Computed values

[r2SCAN+rVV10 with dielectric-dependent hybrid r2SCAN band edges] beryllium telluride (110)/AlInAs2(112) [zincblende (110)] interface (remark: not checked against measurements): valence-band offset (BeTe minus AlInAs2) = -0.28 eV, conduction-band offset (BeTe minus AlInAs2) = 0.85 eV
[r2SCAN+rVV10 with HSE06 band edges] strontium molybdate (001)/arsenic telluride (001) interface: valence-band offset (SrMoO4 minus As2Te3) = -3.29 eV, conduction-band offset (SrMoO4 minus As2Te3) = 1.23 eV
[r2SCAN+rVV10 with HSE06 band edges] R3c BiFeO3(11-20) on Cmce BaB2Se6(001): valence-band offset (BiFeO3 minus BaB2Se6) = -1.29 eV, conduction-band offset (BiFeO3 minus BaB2Se6) = -0.50 eV
[r2SCAN+rVV10 with HSE06 band edges] Ag2SiS3(001)/aluminum tantalate (010) interface: valence-band offset (Ag2SiS3 minus AlTaO4) = 1.28 eV, conduction-band offset (Ag2SiS3 minus AlTaO4) = -1.20 eV
[r2SCAN+rVV10 with HSE06 band edges] copper tantalum selenide (110)/CdZnTe2(100) [zincblende (110)] interface: valence-band offset (Cu3TaSe4 minus CdZnTe2) = -0.32 eV, conduction-band offset (Cu3TaSe4 minus CdZnTe2) = 0.54 eV
[r2SCAN+rVV10 with HSE06 band edges] Fm-3m CsH(100) on P4/nmm AcOBr(001): valence-band offset (CsH minus AcOBr) = 3.62 eV, conduction-band offset (CsH minus AcOBr) = 1.66 eV
[r2SCAN+rVV10 with HSE06 band edges] Sc4C3(100)/triclinic HZO(001) [baddeleyite (001)] interface: valence-band offset (Sc4C3 minus HfZrO4) = 3.67 eV, conduction-band offset (Sc4C3 minus HfZrO4) = -0.73 eV
[r2SCAN+rVV10 with HSE06 band edges] trigonal silicon nitride (10-10)/calcium zirconate (100) interface: valence-band offset (Si3N4 minus CaZrO3) = 2.00 eV, conduction-band offset (Si3N4 minus CaZrO3) = 2.51 eV
[r2SCAN+rVV10 with HSE06 band edges] BaAl2Te4(100)/InGaSb2(100) [zincblende (110)] interface: valence-band offset (BaAl2Te4 minus InGaSb2) = -1.71 eV, conduction-band offset (BaAl2Te4 minus InGaSb2) = 0.19 eV
[r2SCAN+rVV10] AlGaAs2(100) [zincblende (110)]/germanium(110) interface (remark: not checked against measurements): valence-band offset (AlGaAs2 minus Ge) = -0.90 eV, conduction-band offset (AlGaAs2 minus Ge) = 0.11 eV
[r2SCAN+rVV10 with HSE06 band edges] Ia-3 Mg3P2(100) on P63/mmc InGaO3(11-20): valence-band offset (Mg3P2 minus InGaO3) = 2.95 eV, conduction-band offset (Mg3P2 minus InGaO3) = 1.88 eV
[r2SCAN+rVV10 with HSE06 band edges] Imma MgB7(001) on Fm-3m SnF3(111): valence-band offset (MgB7 minus SnF3) = 0.64 eV, conduction-band offset (MgB7 minus SnF3) = -1.18 eV